Simulation summary

Compound & Functional & Remark & Reaction energy with each species adsorbed separately [eV] \\
\hline
CH3(ads) → CH2(ads) + H(ads) on Si-terminated Mo3Si(110) & r2SCAN+rVV10//rev-vdW-DF2 & not checked against measurements & 0.65 \\